formula & case & theory & remark & intrinsic activation energy of the surface step, from the adsorbed reactant [eV] & reverse activation barrier from the separately adsorbed products [eV] & Ea,app (from the gas-phase reactant) [eV] \\
\hline
the reaction CH3OH* → CH3* + OH* on Ir(111) precovered with 2.9 CH2CHCH2 per nm² & 1.03 nm² cell & optB88-vdW//rev-vdW-DF2 & the same calculation in rev-vdW-DF2 missed its lab check on clean surfaces' barriers; the program warned about an electronic state; a lower path, on which other bonds change too, may exist & 1.99 & 2.10 & 1.42 \\